## sapphire (aluminium oxide), vacancy-assisted diffusion of substitutional C on O sites, path: the lowest for long-range travel, charge -2
GGA-PBEsol results
remark: not checked against measurements
migration energy: 4.49 eV

## H-passivated Si(100)-2×1 (one H on every dimer atom) after H-to-F exchange at an areal density of 5.1 nm⁻², recoil ejection of SiF from the surface, center-of-mass impulse on SiF along the outward normal, with its Si atom 1.52 Å below the highest atom and 3 Si-Si bonds to the substrate, cell area 1.18 nm², T = 0 K
r²SCAN results
mean length of its Si-Si bonds to the surface (before the kick): 2.37 Å
Si-F bond length within the group (before the kick): 1.61 Å
net Bader (AIM) charge on the group in the pre-recoil state: -0.05 e

## surface reaction NH3(ads) + F(ads) → NH2(ads) + HF(ads) on Ir(211)
r2SCAN+rVV10//rev-vdW-DF2 results
remark: the same calculation in rev-vdW-DF2 missed its lab check; a lower minimum lies just before the saddle
energy barrier measured from the isolated adsorbed reactants: 0.91 eV

## a free-standing (011) film of 8 cation layers cut from polar orthorhombic (Pca21) HfO2, polar axis c, at +3% biaxial strain, with 1 × (OH⁻ added on the positive face and H⁺ added on the negative face) per 39 Å² cell
r2SCAN+rVV10 results
remark: not checked against measurements
σ_xx of the identically strained bulk (x ∥ 5.38 Å in-plane lattice vector, tensile > 0): 10.92 GPa
in-plane normal stress of the equally strained bulk transverse to the 5.38 Å lattice vector (positive in tension): 9.84 GPa
magnitude of σ_xy in the identically strained bulk (x along the 5.38 Å cell edge, y in-plane): 0.01 GPa
longitudinal surface stress along the 5.38 Å edge of the surface cell (negative if compressive): -0.26 N/m
surface stress f_⊥ (perpendicular to the 5.38 Å cell edge, positive for tension): 3.52 N/m
magnitude of the shear component of the surface stress along the 5.38 Å axis: 0.11 N/m

## aluminium antimonide (AlSb), B-on-Sb substitution, dopant-favourable growth limit, (Δμ_B, Δμ_Sb) = (-0.1, -0.48) eV with respect to the elements
r2SCAN+rVV10 with HSE06 band edges + a hydrogenic model with r2SCAN's band mass results
remark: not checked against measurements
defect formation energy ΔH_D,q (q = 0, E_F = E_V): 3.20 eV
defect formation energy ΔH_D,q (q = -1, E_F = E_V): 3.25 eV

## germanium (Ge), substitutional N, ground-state configuration in each charge state
DD-r2SCAN results
Ω_rel at q = 0: -22.0 Å^3
strain derivative of the formation energy in charge state 0 under tensile biaxial strain in the (001) plane: 132 meV/%
strain derivative of the defect formation energy under uniaxial tension along [110], charge state 0: 64 meV/%

## alpha-quartz SiO2 (P3221), Sn on Si's site next to a vacancy of O, charge +1, spin 1/2, about C1 symmetry, nucleus: Si with 4 O at 1.60 to 1.62 Å, 3.31 Å from the atom with the most spin
HSE results
remark: this charge is never the stable one
site spin magnetisation (Voronoi-cell integration): 0.007 electrons
spin-up minus spin-down s occupation in the atom's PAW sphere: 0.003 electrons
spin-up minus spin-down p occupation in the atom's PAW sphere: 0.004 electrons
d contribution to the site's PAW-sphere spin magnetisation: 0.002 electrons

## amorphous form of InGaZnO4, O atom (bonded to 1 Ga and 2 Zn; 3.58 Å from the defect) at interstitial H (charge -1; as a hydroxyl; nearest metals Zn at 2.4 Å, Ga at 2.5 Å, Ga at 2.7 Å, Zn at 2.9 Å and Zn at 2.9 Å)
LAK on r2SCAN geometries results
remark: such values missed their lab check; a learned potential made the glass; it may ionize in a larger cell; metals trap two of the electrons, and in HSE06 such forms are almost never as stable as charge +1
oxygen-17 quadrupolar coupling C_Q: 4.37 MHz

## SrAg2Si2 (I4/mmm)
PBEsol + Boltzmann transport results
remark: the same calculation in r2SCAN missed its lab check
electron mean free path λ along a at 295 K, from the ρλ product and the phonon-limited resistivity: 15.7 nm
λ_c at 295 K, electron mean free path from (ρλ)_c/ρ_ph,c: 17.6 nm
current-weighted electron MFP along a at 295 K: 16.4 nm
λ_e along c (current-weighted, T = 295 K): 17.7 nm

## ruthenium monoaluminide (RuAl) (Pm-3m), (110)[001] shear superimposed on a constant hydrostatic tensile stress of 2 GPa, other stress components relaxed, stress and strain relative to the hydrostatic state
r²SCAN results
remark: run without spin, though a magnetic state lies lower at the highest stress
Cauchy shear stress at 1.4% shear strain: 1.82 GPa
Cauchy shear stress at 3.5% shear strain: 4.51 GPa
Cauchy shear stress at 7% shear strain: 8.75 GPa
Cauchy shear stress at 10.5% shear strain: 12.4 GPa
Cauchy shear stress at 14% shear strain: 15.2 GPa
Cauchy shear stress at 17.5% shear strain: 17.1 GPa

## free-standing (110) slab of monoclinic (P21/c) Hf0.5Zr0.5O2 with 8 cation layers, clean surfaces, Hf and Zr occupying alternate lattice planes
r2SCAN+rVV10 results
remark: not checked against measurements
interlayer separation Δz between cation planes 1 and 2 (plane 1 on the higher-vacuum-level side): 1.259 Å
interlayer separation Δz between cation planes 2 and 3 (plane 1 on the higher-vacuum-level side): 2.268 Å
interlayer separation Δz between cation planes 3 and 4 (plane 1 on the higher-vacuum-level side): 1.432 Å
interlayer separation Δz between cation planes 4 and 5 (plane 1 on the higher-vacuum-level side): 2.175 Å
interlayer separation Δz between cation planes 5 and 6 (plane 1 on the higher-vacuum-level side): 1.431 Å
interlayer separation Δz between cation planes 6 and 7 (plane 1 on the higher-vacuum-level side): 2.264 Å

## B-tantalum(V) oxide, Er-on-Ta substitution, dopant-favourable growth limit, (Δμ_Er, Δμ_Ta) = (-8.82, -8.07) eV with respect to the elements
r2SCAN with HSE06 band edges + a polaron self-interaction correction results
remark: the guest's 4f shell is frozen; not checked against measurements
defect formation energy ΔH_D,q (q = -1, E_F = E_V): 5.59 eV

## W(110) with a terrace F density of 0.9 per nm², etch step *WF + *F → WF2(g) (the W is an adatom, and takes F from the terrace), simulation cell with a 1.13 nm² cross-section parallel to the surface
r2SCAN+rVV10 results
zero-point energy correction to the barrier height: -0.01 eV
ΔZPE of reaction with the products at infinite separation: -0.03 eV

## an adlayer of atomic Hf on Hf/N-terminated HfN(100), 1.03 nm² cell
optB88-vdW//rev-vdW-DF2 results
remark: not checked against measurements; lies above a mixture of thinner and denser layers in rev-vdW-DF2; the program warned about an electronic state
adsorbate formation energy averaged over the layer, 10.7 nm⁻², taking Hf(s) as the zero of energy for Hf: 0.14 eV

## SnO2 (P42/mnm) with Mo on 4.17% of the Sn sites (1.1×10²¹ cm⁻³), periodic array of neutral dopants, at the undoped r2SCAN lattice, no spin-orbit coupling
LAK on r2SCAN geometries results
remark: not checked against measurements
doping-induced valence band edge shift (aligned at the host cores): 0.006 eV
band-unfolding weight of the VBM state: 100 %
Mo character of the VBM: 0.0 %
exchange splitting of the valence band maximum (minority minus majority spin): 0.006 eV
shift of the conduction band minimum on doping, referenced to the host atomic cores: 0.144 eV
Bloch character retained by the conduction band edge: 96 %

## amorphous Si3N4 with 4.3 NH2 and 4.3 NH per nm², reaction N-[C3H7Cl2Si]* + MoO2Cl2 → N-MoOCl2(O[C3H7Cl2Si])* at a full inhibitor layer of trichloro(propyl)silane (bound by Si(nPr)Cl3 + H* → SiC3H7Cl2* + HCl; 2.6 per nm²), 1.16 nm² cell
r2SCAN+rVV10 results
remark: one patch of a glass that a learned potential made; the slab has a lower form
Bader atomic charge of the N atom taking part in the reaction, at the transition state: -2.06 e
Bader atomic charge of the Si atom taking part in the reaction, at the transition state: 2.97 e
Bader atomic charge of the Mo atom taking part in the reaction, at the transition state: 2.54 e
Bader atomic charge of the O atom taking part in the reaction, at the transition state: -1.30 e

## dissociative electron attachment to gas-phase Mo(CO)2(NH3) producing Mo(CO)(NH3)⁻ and CO
PBE0-D3(BJ)//ωB97X-D3(BJ) results
remark: not checked against measurements; a ground state's spin is unsure
thermochemical reaction threshold ΔE(0 K): 1.39 eV

## Al(111) surface, no adsorbates or surface termination groups, reaction RuO4 → RuO3* + O* (dissociative adsorption), cell cross-section 1.10 nm² parallel to the surface
r2SCAN+rVV10 results
remark: other bonds change too
zero-point vibrational energy (ZPVE) correction to the reaction energy of the product relative to the separated reactants: 0.03 eV

## one nitrogen atom introduced into the amorphous Ta4N5 structure, avg. over cells, w/o tunneling
PBEsol + harmonic transition-state theory on rescaled r2SCAN geometries and vibrations results
remark: not checked against measurements; the glass itself settled at a site, which makes this unsure; a most stable site has a host atom moved to another place, and a lower one may have been missed; an unconverged hop may be higher; exchange with the host's own atoms wasn't searched, and may be easier; for H in metallic glasses such barriers are mostly above the measured ones; a learned potential made the glass; may be off by several orders of magnitude
log10 diffusivity (m²/s, 25 °C): -66.9
log10 diffusivity (m²/s, 100 °C): -54.7
log10 diffusivity (m²/s, 400 °C): -33.2

## decomposition of chemisorbed or physisorbed SiClF3 to surface-bound SiF3 and Cl on Ni/Si-terminated NiSi(111)
RPBE//rev-vdW-DF2 results
remark: not checked against measurements
surface reaction energy ΔE, each adsorbate in its own cell: -1.14 eV

## decomposition of chemisorbed or physisorbed CH2CCCHCHC to surface-bound CHCCCHCHC and H on Al/Ir-terminated IrAl(110)
rev-vdW-DF2 results
remark: this method missed its lab check
forward activation barrier from the adsorbed reactant: 1.25 eV

## aluminium arsenide (AlAs), As vacancy, 1×10²⁰ cm⁻³ of defects in the +3 charge state, neglecting phonon-carrier scattering
HSE06 (partly with r2SCAN force constants) + T-matrix and Boltzmann transport results
remark: the same calculation in r2SCAN missed its lab check on dopants that give free carriers; the defect's scattering is probably a little low; a lower structure may have been missed; this charge state may not be the stable one
reduction in lattice thermal conductivity at 300 K: 78 %
additional thermal resistivity at 300 K: 36 m K/kW

## reaction MoF4(g) + e⁻ → MoF3⁺(g) + F(g) + 2e⁻
ωB97M-V//ωB97X-D3(BJ) results
remark: not checked against measurements
thermochemical reaction threshold ΔE(0 K): 14.03 eV

## 180° domain wall on the (11-20) plane in wurtzite CuBr, armchair domain wall between opposite polarities, -3% biaxial strain transverse to the polar axis
GGA-PBEsol results
remark: not checked against measurements
polarization change from one side of the DW to the other: 68.8 μC/cm²

## bare (100) face of copper, reaction SiMe3(NMe2) → SiMe3* + NMe2* (SiMe3(NMe2) = (dimethylamino)trimethylsilane), 1.01 nm² supercell, gas pressure 10 Pa
transition-state theory on optB88-vdW//r2SCAN+rVV10 results
remark: r2SCAN+rVV10 missed its lab check on sticking probabilities; a lower path may exist; the product can fall back, so it assumes a further step that takes 1 s; with estimated vibrations
log10 of the site-normalised net rate (s⁻¹) at 150 °C, parallel reactions not considered: -11.9
log10 of the site-normalised net rate (s⁻¹) at 250 °C, parallel reactions not considered: -10.5
log10 of the site-normalised net rate (s⁻¹) at 350 °C, parallel reactions not considered: -11.1
log10 of the site-normalised net rate (s⁻¹) at 450 °C, parallel reactions not considered: -11.6

## C-type yttrium(III) oxide, Ga in an interstitial position, at the lowest point of the migration energy curve
r²SCAN results
remark: a rival form or path lies close; not checked against measurements
algebraically smallest eigenvalue of P_ij, the elastic dipole tensor, in the +1 charge state with E_F at the valence-band edge (positive if the crystal expands): 6.1 eV
intermediate principal value of the force dipole tensor (elastic dipole, positive for dilation of the crystal) in the +1 charge state, E_F at the valence band top: 6.1 eV
largest elastic dipole eigenvalue at charge +1, Fermi energy at the valence-band maximum (positive if the lattice expands): 17.5 eV

## gaseous TaOF⁻, doublet, anion of: fluorooxotantalum
ωB97X-D3(BJ) results
Ta–O distance: 1.740 Å
Ta–F distance: 1.946 Å
angle F-Ta-O: 126 degrees

## H-covered Si(001)-2×1, with its top layer of Ge, reaction H* + H* → H2(g) (recombinative desorption) at the two atoms of one dimer (Ge-H and Ge-H), 2.36 nm² cell
ωB97M-V//r2SCAN+rVV10 with a CCSD(T) cluster correction results
remark: not checked against measurements
reaction energy with products at infinite separation: 1.60 eV
reaction energy with products still adsorbed: 1.53 eV
product desorption energy: 0.07 eV

## gas-phase reaction LaEt3 → LaEt2 + Et
a collision-limit estimate on r2SCAN-D4//PBE0-D3(BJ) results
remark: not checked against measurements
upper bound on log10(k∞/s⁻¹) at 200 °C: -6.7
upper bound on log10(k∞/s⁻¹) at 300 °C: -2.0
upper bound on log10(k∞/s⁻¹) at 400 °C: 1.3

## wurtzite Al0.83Sc0.17N containing 4.17 at.% gadolinium relative to total cations, fully relaxed, single Al38Sc8Gd2N48 SQS
r2SCAN+rVV10 results
effective CN of Al: 4.0
average bond length of Al: 1.904 Å
effective CN of Gd: 4.0
average bond length of Gd: 2.213 Å
effective CN of Sc: 3.9
average bond length of Sc: 2.068 Å

## single I_Al defect 1.1 Å beneath the Al-terminated Al3Ta(110) surface, I does not stay on-site when relaxed
RPBE on rescaled rev-vdW-DF2 geometries results
remark: the same calculation in rev-vdW-DF2 missed its lab check on pure metals; metastable, as the impurity lies lower away from the site
E_f(I_Al) vs. HI(g) − 0.5 H2(g) and solid Al: 2.20 eV
segregation energy ΔE_seg referenced to a like site 4.0 Å beneath the surface (negative values favour this site): -2.84 eV

## aluminium nitride (AlN), W-on-Al substitution, charge state +1, 2 unpaired electrons
GGA-PBEsol results
nearest-neighbor W–N distance (3 N atoms): 1.97 Å
k_stretch(W–N) for the 3 nearest N atoms: 17.1 eV/Å²
W–N distance (4th nearest N atom): 2.09 Å
bond-stretching force constant k between W and its 4th closest N atom: 9.3 eV/Å²